Simulation summary

Task: estimate the DFT (r2SCAN) result for ScMgPdCu in F-43m.
Answer: average Bader volume of Sc 10.9 Å^3, average Bader volume of Mg 5.8 Å^3, average Bader volume of Pd 27.6 Å^3 and average Bader volume of Cu 21.6 Å^3

Task: estimate the DFT (r2SCAN) result for Sc2V4Cu3C3 in C2/c.
Answer: average Bader volume of Sc 10.5 Å^3, average Bader volume of V 9.7 Å^3, average Bader volume of Cu 17.4 Å^3 and average Bader volume of C 11.8 Å^3

Task: estimate the DFT (r2SCAN) result for Mg<sub>3</sub>In<sub>2</sub>Al in Cmmm.
Answer: average Bader volume of Mg 7.7 Å^3, average Bader volume of In 37.0 Å^3 and average Bader volume of Al 31.2 Å^3

Q: What does DFT (r2SCAN) give for Ac<sub>3</sub>AgHg<sub>2</sub> in Cmmm?
A: The average Bader volume of Ac is 29.2 Å^3, the average Bader volume of Ag is 33.2 Å^3 and the average Bader volume of Hg is 36.0 Å^3.

Task: estimate the r2SCAN+rVV10 result for Hg<sub>2</sub>AlSbCl<sub>4</sub> in Pbcn.
Answer: average Bader volume of Hg 30.5 Å^3, average Bader volume of Al 4.5 Å^3, average Bader volume of Sb 30.1 Å^3 and average Bader volume of Cl 33.8 Å^3

Task: estimate the DFT (r2SCAN) result for CaCrTeO<sub>6</sub> in P-31c.
Answer: average Bader volume of Ca 12.4 Å^3, average Bader volume of Cr 6.8 Å^3, average Bader volume of Te 8.6 Å^3 and average Bader volume of O 14.2 Å^3

Q: What does DFT (r2SCAN) give for K2LaTa5O15 in P4/mbm?
A: The average Bader volume of K is 18.7 Å^3, the average Bader volume of La is 16.9 Å^3, the average Bader volume of Ta is 9.0 Å^3 and the average Bader volume of O is 14.1 Å^3.

Task: estimate the DFT (r2SCAN) result for Hf<sub>3</sub>SnN<sub>2</sub> in P6<sub>3</sub>/mmc.
Answer: average Bader volume of Hf 13.4 Å^3, average Bader volume of Sn 24.9 Å^3 and average Bader volume of N 12.0 Å^3

Task: estimate the r2SCAN+rVV10 result for C<sub>8</sub>H<sub>10</sub>N<sub>4</sub>O<sub>4</sub>S in P-1.
Answer: average Bader volume of C 9.0 Å^3, average Bader volume of H 3.6 Å^3, average Bader volume of O 16.7 Å^3, average Bader volume of N 11.7 Å^3 and average Bader volume of S 30.4 Å^3

Q: What does DFT (r2SCAN) give for Ba<sub>2</sub>Si<sub>3</sub>O<sub>8</sub> in P2<sub>1</sub>/c?
A: The average Bader volume of Ba is 25.7 Å^3, the average Bader volume of Si is 2.8 Å^3 and the average Bader volume of O is 18.0 Å^3.

Q: What does r2SCAN+U+rVV10 give for FePCl<sub>8</sub> in Pbcm?
A: The average Bader volume of Fe is 11.1 Å^3, the average Bader volume of P is 5.8 Å^3 and the average Bader volume of Cl is 31.9 Å^3.

Task: estimate the DFT (r2SCAN) result for CrRh2Ir5 in I4/mmm.
Answer: average Bader volume of Cr 8.7 Å^3, average Bader volume of Rh 13.2 Å^3 and average Bader volume of Ir 15.2 Å^3

Q: What does DFT (r2SCAN) give for Ba<sub>3</sub>Zn<sub>5</sub>Sc<sub>2</sub>O<sub>11</sub> in F-43m?
A: The average Bader volume of Ba is 23.6 Å^3, the average Bader volume of Zn is 10.2 Å^3, the average Bader volume of Sc is 8.4 Å^3 and the average Bader volume of O is 13.9 Å^3.

Q: What does DFT (r2SCAN) give for SrY<sub>3</sub>Al<sub>8</sub> in R3m?
A: The average Bader volume of Sr is 18.2 Å^3, the average Bader volume of Y is 17.6 Å^3 and the average Bader volume of Al is 22.5 Å^3.

Task: estimate the DFT (r2SCAN) result for ZrFe4Pd in F-43m.
Answer: average Bader volume of Zr 13.3 Å^3, average Bader volume of Fe 12.9 Å^3 and average Bader volume of Pd 18.5 Å^3

Task: estimate the r2SCAN+rVV10 result for Rb2ScNpTe4 in P2/m.
Answer: average Bader volume of Rb 29.7 Å^3, average Bader volume of Sc 12.5 Å^3, average Bader volume of Np 23.8 Å^3 and average Bader volume of Te 48.6 Å^3

Task: estimate the r2SCAN+rVV10 result for VC<sub>10</sub>O<sub>6</sub>N<sub>3</sub>H<sub>8</sub> in C2.
Answer: average Bader volume of V 7.4 Å^3, average Bader volume of C 8.5 Å^3, average Bader volume of O 17.0 Å^3, average Bader volume of N 12.5 Å^3 and average Bader volume of H 4.7 Å^3

Task: estimate the DFT (r2SCAN) result for Sc4RuRh2Sn in R-3m.
Answer: average Bader volume of Sc 10.6 Å^3, average Bader volume of Ru 23.8 Å^3, average Bader volume of Rh 24.8 Å^3 and average Bader volume of Sn 27.5 Å^3

Q: What does DFT (r2SCAN) give for NiInGe in F-43m?
A: The average Bader volume of Ni is 14.2 Å^3, the average Bader volume of In is 18.3 Å^3 and the average Bader volume of Ge is 19.6 Å^3.

Task: estimate the DFT (r2SCAN) result for Y<sub>3</sub>Mg<sub>3</sub>Au<sub>2</sub>Al in P-62m.
Answer: average Bader volume of Y 17.6 Å^3, average Bader volume of Mg 8.3 Å^3, average Bader volume of Au 41.5 Å^3 and average Bader volume of Al 46.5 Å^3

Q: What does DFT (r2SCAN) give for La<sub>6</sub>Ag<sub>5</sub>In in Cmmm?
A: The average Bader volume of La is 25.2 Å^3, the average Bader volume of Ag is 30.8 Å^3 and the average Bader volume of In is 34.1 Å^3.

Task: estimate the DFT (r2SCAN) result for Ca<sub>7</sub>VN<sub>6</sub> in Pbcn.
Answer: average Bader volume of Ca 13.9 Å^3, average Bader volume of V 8.0 Å^3 and average Bader volume of N 19.5 Å^3

Q: What does r2SCAN+rVV10 give for Rb4La3AcSe8 in R-3m?
A: The average Bader volume of Rb is 29.3 Å^3, the average Bader volume of La is 22.6 Å^3, the average Bader volume of Ac is 25.9 Å^3 and the average Bader volume of Se is 42.0 Å^3.

Task: estimate the DFT (r2SCAN) result for Ca3Pd4Sn7 in C2/m.
Answer: average Bader volume of Ca 14.6 Å^3, average Bader volume of Pd 24.3 Å^3 and average Bader volume of Sn 25.6 Å^3

Task: estimate the r2SCAN+rVV10 result for PdPS4 in P-1.
Answer: average Bader volume of Pd 21.0 Å^3, average Bader volume of P 10.0 Å^3 and average Bader volume of S 27.7 Å^3

Task: estimate the r2SCAN+U result for ZnNiO(AsO<sub>4</sub>) in Pnma.
Answer: average Bader volume of Zn 11.2 Å^3, average Bader volume of Ni 7.6 Å^3, average Bader volume of As 7.5 Å^3 and average Bader volume of O 13.5 Å^3

Task: estimate the DFT (r2SCAN) result for La<sub>2</sub>Ni<sub>6</sub>Al in P-3m1.
Answer: average Bader volume of La 19.7 Å^3, average Bader volume of Ni 15.4 Å^3 and average Bader volume of Al 9.0 Å^3

Q: What does r2SCAN+rVV10 give for AgI<sub>2</sub>Br in P2<sub>1</sub>/c?
A: The average Bader volume of Ag is 21.7 Å^3, the average Bader volume of I is 39.3 Å^3 and the average Bader volume of Br is 33.6 Å^3.

Task: estimate the r2SCAN+U result for Li<sub>4</sub>CrPaO<sub>6</sub> in C2.
Answer: average Bader volume of Li 3.1 Å^3, average Bader volume of Cr 7.7 Å^3, average Bader volume of Pa 15.4 Å^3 and average Bader volume of O 14.6 Å^3

Q: What does DFT (r2SCAN) give for PbYbF<sub>6</sub> in C2/m?
A: The average Bader volume of Pb is 18.0 Å^3, the average Bader volume of Yb is 12.6 Å^3 and the average Bader volume of F is 17.9 Å^3.

Task: estimate the r2SCAN+U result for Mn<sub>7</sub>Fe(PO<sub>4</sub>)<sub>12</sub> in P1.
Answer: average Bader volume of Mn 6.5 Å^3, average Bader volume of Fe 6.9 Å^3, average Bader volume of P 2.8 Å^3 and average Bader volume of O 14.4 Å^3

Task: estimate the DFT (r2SCAN) result for CeRhAsN in P4/nmm.
Answer: average Bader volume of Ce 17.8 Å^3, average Bader volume of Rh 17.8 Å^3, average Bader volume of As 20.1 Å^3 and average Bader volume of N 12.9 Å^3